{"formula": "monoclinic HfO₂ (1̄11) surface, originally unterminated, in which S replaces O at 3.1 per square nanometre", "case": "recoil ejection of HfS from the surface, kick along the outward normal to the group HfS as a whole with ligands that it shared with its neighbours, which has 4 Hf-O, 1 Hf-S and 1 S-Hf bonds to the surface and whose Hf lies 1.48 Å below the highest atom, 1.31 nm² cell at 0 K", "xc": "r2SCAN", "⟨d(Hf-O)⟩ to the surface before the kick [Å]": 2.09, "Hf–S bond length to the surface before the recoil [Å]": 2.64, "S–Hf bond length to the surface before the recoil [Å]": 2.44, "d_Hf–S (intragroup, before kick) [Å]": 2.45, "net charge of the group from Bader analysis before the impulse [e]": 1.39, "q_Bader of the kicked Hf (before the kick) [e]": 2.46}